First-principles data

When Cu2 O2 Sr1 [I4₁/amd] (temperature: 300) is calculated with Boltzmann equation in PET-MAD, on a structure that the potential relaxed and DFT didn't, the mean phonon thermal conductivity κ_ph at 300 K from the Peierls-Boltzmann equation with a learned interatomic potential is 2.26 W/(m K), the highest principal lattice thermal conductivity at 300 K from the Peierls–Boltzmann equation with a machine-learned force field is 2.49 W/(m K), the lowest directional lattice thermal conductivity at 300 K from the Boltzmann transport equation with a machine-learning interatomic potential is 2.15 W/(m K), the ratio of maximum to minimum directional lattice thermal conductivity at 300 K from the Boltzmann transport equation with a machine learning interatomic potential is 1.16, the mean lattice contribution to the thermal conductivity at 300 K with all elements monoisotopic (Boltzmann equation, machine-learnt potential) is 2.27 W/(m K) and the MLIP-predicted mean relative line width of the phonon modes at 300 K from the Peierls-Boltzmann equation is 6.57 %.